Task: estimate the BEEF-vdW result for Pb$_2$CdSnTe$_4$ in No. 166.
Answer: average electron effective mass 0.14 mₑ

Q: What does HISS give for HgSnSe in No. 156 (remark: doubtful: the gap is so narrow that the bands may be inverted)?
A: The average electron effective mass is 0.21 mₑ.